Task: estimate the r2SCAN meta-GGA result for CsRb₃Cd₂Pb₂ [Pm, No. 6].
Answer: electrons per atom (filled shells, Pb 6s) 1.8, band centre from the valence band top (filled shells, Pb 6s) -7.93 eV, electrons per atom (filled shells, Pb 6p) 3.9 and band centre from the valence band top (filled shells, Pb 6p) -0.93 eV

Task: estimate the r2SCAN meta-GGA result for BaAsTeO6 [P312].
Answer: electrons per atom (filled shells, Te 5s) 1.3, band centre from the Fermi level (filled shells, Te 5s) -10.32 eV, electrons per atom (filled shells, Te 5p) 1.5, band centre from the Fermi level (filled shells, Te 5p) -7.38 eV, electrons per atom (filled shells, O 2p) 4.8 and band centre from the Fermi level (filled shells, O 2p) -4.80 eV

Q: What does r2SCAN meta-GGA give for YIrB₄ [I4/mmm, No. 139]?
A: The electrons per atom (filled shells, Y 4d) is 1.8, the band centre from the Fermi level (filled shells, Y 4d) is -3.94 eV, the electrons per atom (filled shells, Ir 5d) is 7.7, the band centre from the Fermi level (filled shells, Ir 5d) is -3.58 eV, the electrons per atom (filled shells, B 2p) is 2.5 and the band centre from the Fermi level (filled shells, B 2p) is -4.84 eV.

Q: What does r2SCAN meta-GGA give for La3Ir3O11 [Pn-3]?
A: The electrons per atom (filled shells, La 5d) is 1.1, the band centre from the Fermi level (filled shells, La 5d) is -3.88 eV, the electrons per atom (filled shells, La 4f) is 0.2, the band centre from the Fermi level (filled shells, La 4f) is -2.78 eV, the electrons per atom (filled shells, Ir 5d) is 6.6 and the band centre from the Fermi level (filled shells, Ir 5d) is -3.66 eV.

Q: What does r2SCAN+rVV10 give for FrAuUSe₃ [Cmcm, No. 63]?
A: The electrons per atom (filled shells, Au 5d) is 9.6, the band centre from the Fermi level (filled shells, Au 5d) is -4.35 eV, the electrons per atom (filled shells, U 6d) is 2.4, the electrons per atom (filled shells, U 5f) is 2.9, the band centre from the Fermi level (filled shells, U 5f) is -0.92 eV and the electrons per atom (filled shells, Se 4p) is 4.6.

Q: What does r2SCAN+rVV10 give for C₃₂H₃₂N₂ [P1̄, No. 2]?
A: The electrons per atom (filled shells, C 2p) is 2.8, the band centre from the valence band top (filled shells, C 2p) is -5.83 eV, the electrons per atom (filled shells, H 1s) is 0.7, the band centre from the valence band top (filled shells, H 1s) is -6.53 eV, the electrons per atom (filled shells, N 2p) is 3.2 and the band centre from the valence band top (filled shells, N 2p) is -5.43 eV.

Task: estimate the r2SCAN+rVV10 result for Sr2BrCl3 [Amm2].
Answer: electrons per atom (filled shells, Br 4p) 5.8, band centre from the valence band top (filled shells, Br 4p) -0.68 eV, electrons per atom (filled shells, Cl 3p) 5.8 and band centre from the valence band top (filled shells, Cl 3p) -1.40 eV

Q: What does r2SCAN meta-GGA give for Zr₃Pt [Pm3̄n, No. 223]?
A: The electrons per atom (filled shells, Zr 4d) is 3.1, the band centre from the Fermi level (filled shells, Zr 4d) is -1.51 eV, the electrons per atom (filled shells, Pt 5d) is 8.8 and the band centre from the Fermi level (filled shells, Pt 5d) is -3.65 eV.